First-principles data

We ran rev-vdW-DF2 on Co in place of one Ir atom 2.2 Å below the Ir(111) surface (remark: its moment differs between functionals, so its structure may too) and found that its change in the slab's magnetic moment is 2.1 μB.